Calculated properties

HSE06 hybrid DFT predicts that Sb replacing Te (SbTe) in MgGa2Te4 (space group I-4) (substituted fraction x = 1/20) has a calculated widest gap near the Fermi level of 1.550 eV and a calculated gap between filled and empty levels of 0.000 eV.
HSE03 gives MnFeAu4Pd3 (space group Cm) a volume of 16.2 Å³ per atom.
SevenNet-l3i5 (machine-learned potential) gives VTiSi4 (space group F222) a volume of 13.3 Å³ per atom.
HSE06 hybrid DFT gives Ba2PbSc4O9 (space group R-3m) a calculated band gap of 4.26 eV.
HSEsol predicts that Nb3TiC2Sn2 (space group P3m1) has a density of states within about 0.4 eV of the Fermi level of 0.383 states/eV per atom.
BEEF-vdW predicts that 3R-AgAlO2 has an onset of strong absorption (10 per μm) of 3.151 eV, a reflectance at 589 nm of 19.61 %, a refractive index at 589 nm of 2.590, an extinction coefficient at 589 nm of 0.000, a refractive index at 193 nm of 0.931 and an extinction coefficient at 193 nm of 0.804.
HSE12s predicts that Br replacing O (BrO) in infinite-layer SrCuO2 (substituted fraction x = 1/16) has a density of states within about 0.4 eV of the Fermi level of 0.132 states/eV per atom.
r2SCAN meta-GGA gives HfTi2Ga2 (1 0 0) (space group P4/mbm) (10.8 Å thick) a surface energy of 2.21 J/m².
DFT (PBEsol) predicts that InGeGaTe3 (11-20) (space group P3m1) (6.3 Å thick) has an electron affinity of 4.36 eV.
DFT (PBEsol) gives CmPt2 (space group Fd-3m) a spin polarisation near the Fermi level of -13.38 % and a largest spin moment on one atom of 6.697 μB.
DFT (PBEsol) predicts that neutral Pt on the Sc site (PtSc) in ScPt4Al3 (space group R-3m) (32-atom simulation cell, with respect to the elemental phases) has a defect formation energy of 1.98 eV.
r2SCAN meta-GGA gives Ti2W2AlC3 (space group P63mc) a density of states within about 0.4 eV of the Fermi level of 0.279 states/eV per atom.
DFT (PBEsol) gives Zr2TaFe (space group P4mm) a lowest optical phonon at the zone centre (negative if imaginary) of 83.76 cm⁻¹.
r2SCAN meta-GGA gives the neutral Nb self-interstitial (Nb_{i}) in Ag3NbSe2Te2 (space group Cmm2) (32-atom simulation cell, with respect to the elemental phases) a defect formation energy of 1.13 eV.
DFT (PBEsol) predicts that a (100)-oriented film of MgLaY (≈8 Å thick, Mg → In substitution at the outermost Mg sites) has a mean distance to the nearest neighbour of 3.257 Å, a height between the outermost atoms of 5.570 Å and a distance from a replaced site to the nearest atom of the rest of the film of 3.160 Å.
r2SCAN meta-GGA gives I substituting for Br (next to 3 Mn) in a sheet of PbMn2Br6 (1 in 18) a lattice constant a of 4.020 Å, a lattice constant b of 21.51 Å, a height between the outermost atoms of 3.483 Å, a mean distance from the doped site to its 3 nearest neighbours of 2.902 Å and a change in area per atom of 0.841 %.